Simulation summary

[r²SCAN] Al3GaZn4Y2 in P-4m2, neutral Y(i) center, 30-site supercell: largest shift of a host atom = 1.217 Å
[r²SCAN] TlLi2I3 in P-4m2, neutral I(i) center, 48-site supercell: largest shift of a host atom = 1.601 Å
[r²SCAN] Mg4As3 in I-43d, neutral Mg(i) center, 56-site supercell: largest shift of a host atom = 0.774 Å
[r²SCAN] FeRbS2O8 in P-3, neutral Fe(i) center, 36-site supercell (remark: not the ground state): largest shift of a host atom = 0.417 Å
[r²SCAN] GaPt6Ba2Ge in R-3m, neutral Pt(i) center, 30-site supercell: largest shift of a host atom = 1.071 Å
[r²SCAN+D3(BJ)] Ga7InSe4S4 in Pm, neutral Ga(i) center, 32-site supercell: largest shift of a host atom = 0.222 Å
[GGA-PBEsol] GaBiSe3 in P-1, neutral F(i) center, 30-site supercell: largest shift of a host atom = 0.504 Å
[r²SCAN] ZnHg2Cd3Te6 in Pm, neutral Te(i) center, 24-site supercell (remark: doubtful: the cell, or its vacuum, may be too small for this result): largest shift of a host atom = 1.527 Å
[r²SCAN] Sn2PdZr6 in P31m, neutral Sn(i) center, 27-site supercell: largest shift of a host atom = 2.751 Å
[r²SCAN] HfBa6O8 in Fm-3m, neutral O(i) center, 30-site supercell: largest shift of a host atom = 0.163 Å
[r²SCAN] Sn2Pt2NbSc in Pmn21, neutral Sc(i) center, 24-site supercell: largest shift of a host atom = 2.606 Å
[r²SCAN] AlGa7As2Sb6 in Cm, neutral O(i) center, 32-site supercell: largest shift of a host atom = 0.392 Å